Calculated properties

Within r2SCAN, a neutral V_Se center in a sheet of I2Mg2Se (supercell size: 35 atoms) is found to have an electron affinity (EA) of 3.15 eV.
Br6CsKPb2 (#38) was studied in PET-MAD-S 1.6 (machine-learned potential), where its polycrystalline shear wave velocity equals 1.261 km/s and its Debye temperature ΘD from the average sound velocity equals 126.3 K.
Ti substituting for Hf in CaHfIr (P4/nmm) (1 in 8) was studied in r²SCAN-L, where its density of states within about 0.4 eV of the Fermi energy equals 0.900 states/eV per atom.
Within LDA, the (0001) surface of Mo3InS3 (P63/m) (8.8 Å film) is found to have a workfunction of 4.82 eV.
A neutral Ba-on-As antisite in Ba2As (Fm-3m) (24-atom cell) was studied in r2SCAN, where its avg. 1NN radial relaxation around the defect (+ outward, − inward) equals 0.335 angstrom and its displacement d_max of the most displaced host atom equals 0.335 angstrom.
The (10-10) surface of UAu2 (P6/mmm) (4.1 Å film) was studied in PBEsol (remark: not the ground state), where its total magnetic moment per atom equals 1.25 μ_B/atom.
Measurements on undoped Pb3O4 (red lead, P42/mbc) find a band gap of 2.14 eV. Hf substituting for Pb (site 1 of 2) in Pb3O4 (Pbam) (1 in 12) was studied in HISS, where its computed widest band gap in the vicinity of the Fermi level equals 2.315 eV and its computed HOMO-LUMO energy gap ΔEHL equals 2.315 eV.
V7Ru5 (Cmmm) was studied in HSE06 (remark: doubtful: it includes the strain energy of another functional's geometry), where its E_f equals -0.43 eV/atom.
Within HISS+SOC, a 2D form of Cl4GaOTa (#5) (3-layer-thick film) is found to have an electron affinity (EA) of 4.83 eV.
Ca3I17Mn6S (#8) was studied in LDA+U, where its maximum local spin moment equals 4.568 μ_B.
Within HISS, a Br_Te center in NaCl-type NpTe (1 out of 16) is found to have a total spin magnetic moment of the cell of 73.27 μ_B and a maximum local spin moment of 4.111 μ_B.
A Sn_Al center (next to 6 Al and 6 Ga) in ordered Ga0.4Al0.6 (#166) (1 out of 21) was studied in r²SCAN+SOC, where its density of states within about 0.4 eV of the Fermi energy equals 0.355 states/eV per atom.